First-principles data

r²SCAN run on Fe6Ge6Nb in No. 191 finished: D_calc = 8.11 g/cm³, E_hull (compound itself excluded from the hull) = 11 meV per atom, cohesive energy per atom = 4.55 eV per atom, DOS(E_F) = 0.49 per eV per atom
r²SCAN run on CaF6Sr2 in No. 139 finished: volume = 15 Å^3/atom